First-principles data

formula  symmetry  case  method  net spin moment [μB/atom]
Pb$_3$SnMn$_2$  Fmm2  +2.4% biaxial strain in the (001) plane, other dimensions held  DFT-PBEsol  1.08